DFT results

* a-SiO$_{2}$ (4.1 OH/nm²), reaction iPrOH → OiPr* + H* (by O-H scission, opening one of the surface's Si-O bonds; iPrOH = isopropanol), 1.45 nm² cell: r2SCAN+rVV10 (remark: one patch of a glass that a learned potential made; the slab has a lower form) H-O distance at the transition state (a bond that the reaction forms) 1.17 Å, O-Si distance at the transition state (a bond that the reaction forms) 1.74 Å, O-H distance at the transition state (a bond that the reaction breaks) 1.23 Å, O-Si distance at the transition state (a bond that the reaction breaks) 1.90 Å, lower bound on the transition state's imaginary frequency 966 cm-1
* clean α-Al$_{2}$O$_{3}$(0001) surface, reaction NH3 → NH2* + H* (dissociative adsorption), 1.37 nm² cell: r2SCAN+rVV10 H-O distance at the transition state (a bond that the reaction forms) 1.07 Å, N-Al distance at the transition state (a bond that the reaction forms) 1.87 Å, H-N distance at the transition state (a bond that the reaction breaks) 1.68 Å, lower bound on the transition state's imaginary frequency 151 cm-1
* a-HfO$_{2}$ (6.7 OH/nm²), reaction PH2(tBu) → C4H10P* + H* (by P-H scission, with the H going to the surface's O; PH2(tBu) = (tert-butyl)phosphine), 1.19 nm² cell: r2SCAN+rVV10 (remark: one patch of a glass that a learned potential made; other bonds change too) H-O distance at the transition state (a bond that the reaction forms) 1.18 Å, P-Hf distance at the transition state (a bond that the reaction forms) 2.79 Å, P-H distance at the transition state (a bond that the reaction breaks) 1.84 Å, lower bound on the transition state's imaginary frequency 565 cm-1
* TiN(111) with a full monolayer of O at the next-layer N lattice sites and 1/3 ML H bonded to O, reaction O-H* + RuO4 → O* and (RuO4·H)*, 0.93 nm² cell: r2SCAN+rVV10 H-O distance at the transition state (a bond that the reaction forms) 1.36 Å, O-H distance at the transition state (a bond that the reaction breaks) 1.10 Å, lower bound on the transition state's imaginary frequency 352 cm-1, zero-point correction to the transition-state energy (relative to the separated reactants) -0.14 eV
* hydroxylated m-ZrO$_{2}$($\bar{1}$11), bridging OH coverage 4.5 nm⁻², reaction O-H* + Si(nPr)(OMe)3 → O-Si(nPr)(OMe)2* + MeOH (Si(nPr)(OMe)3 = trimethoxy(propyl)silane), 1.33 nm² cell: r2SCAN+rVV10 H-O distance at the transition state (a bond that the reaction forms) 1.01 Å, Si-O distance at the transition state (a bond that the reaction forms) 1.79 Å, O-H distance at the transition state (a bond that the reaction breaks) 1.53 Å, Si-O distance at the transition state (a bond that the reaction breaks) 2.52 Å, lower bound on the transition state's imaginary frequency 83 cm-1, zero-point correction to the transition-state energy (relative to the separated reactants) 0.12 eV